Simulation summary

At the DFT-PBEsol level, ordered HfSn0.5Ge0.5O4 (space group I-4m2) (remark: doubtful) shows a hole mass (harmonic mean over directions) of 1.597 m_e.
At the DFT-r2SCAN level, AlAg (space group P4/mmm) shows a density of states within about 0.4 eV of the Fermi level of 0.335 states/eV per atom, a Drude plasma energy (mean over directions) of 8.213 eV, a Drude plasma energy (in the basal plane) of 8.222 eV, a Drude plasma energy (along c) of 8.196 eV, a resistivity times mean free path, ρλ (mean over directions) of 8.699 10⁻¹⁶ Ω m² and a resistivity times mean free path, ρλ (in the basal plane) of 8.502 10⁻¹⁶ Ω m².
According to DFT-PBE, a slab cut parallel to the (0001) plane of Ru (elemental ruthenium) (around 9 angstroms thick, outermost ruthenium swapped out for molybdenum) has a density of states within about 0.2 eV of the Fermi level of 0.917 states/eV per atom.
According to DFT-PBE, Pb_As (site 2 of 2) in TiAs (titanium monoarsenide) (space group P63/mmc) (sublattice concentration 1/16) has a lattice constant a of 3.675 Å, a lattice constant c of 12.15 Å, a mean distance from the doped site to its 6 nearest neighbours of 2.828 Å and a change in volume per atom of 1.772 %.
According to DFT-PBEsol, a 2D slab of ordered GaTe0.375Se0.125S0.5 has an energy of mixing from Ga2SeS and Ga2TeS as such sheets of 2.993 meV/atom.
According to DFT-PBE, the (100) surface plane of Sb2POCl (space group P4/nmm) (7.8 Å slab) has an ionization energy of 4.73 eV.
According to MACE-MPA-0+D3(BJ) (machine-learned potential), KRbSn2O3 (space group R-3m) has an elastic constant C44 of 11.62 GPa, a highest zone-centre vibration of the computed cell of 610.1 cm⁻¹, a Poisson's ratio (Hill average) of 0.208, a longitudinal speed of sound in a polycrystal of 3.419 km/s, a transverse speed of sound in a polycrystal of 2.075 km/s and an elastic Debye temperature of 239.8 K.
According to DFT-PBEsol, neutral Al_P (site 4 of 6) in ordered Ga0.5Al0.5P (space group Pm) (24-site supercell) has a mean outward shift of the defect site's first shell of neighbours of 0.144 Å and a largest shift of a host atom of 0.169 Å.
At the Tersoff (force field) level, ordered Si0.5Ge0.5 (space group Iba2) shows an energy of mixing from Si and Ge in the Ia-3 structure of 8.932 meV/atom.
At the PET-MAD-S 1.6 (machine-learned potential) level, ordered GaAl0.5In0.5S3 (space group R3) shows a bulk modulus of 93 GPa.
According to DFT-PBE, the (110) surface plane of CSi4 (space group C2/m) (4.8 Å slab) has a work function of 4.64 eV.
At the DFT-PBEsol level, PdNiSi (space group Amm2) shows a density of states within about 0.2 eV of the Fermi level of 0.253 states/eV per atom.